Formula; Space group; Case; Functional; Remark; Typical d_NN(Si–Si) [Å]; Typical shortest Si–V distance for each Si atom [Å]; Typical d_NN(V–V) [Å]
V₃Si (trivanadium silicide); Pm3̄n, No. 223; random vacancies on the Si sublattice, 25% Si-site defects, equivalent to 6.2 in every 100 lattice sites, spins initialized ferromagnetically; DFT (PBEsol); many defects may have changed form on relaxing; 3.92; 2.53; 2.30